cubic HfPbO3 (Pm-3m) by SevenNet-l3i5 (machine-learned potential) -> E − E(Imma) 23.73 meV/atom
RbNaO (P4/nmm) by PBEsol -> effective mass of electrons 0.38 mₑ